Simulation summary

DFT-r2SCAN gives CuLi₅S₃ [C2/c, No. 15] a formation enthalpy of -1.28 eV per atom.
r2SCAN+rVV10 predicts that Bi₂Sr₆PN [P2₁/c, No. 14] has an average volume per atom of 32.4 A^3/atom.